Computed values

[DFT (r2SCAN)] rhombohedral BiScO₃ (R3c): formation energy = -2.55 eV/atom